Computed values

Al3 In1 S2 Te2 (Cm) | LDA | computed band gap 0.00 eV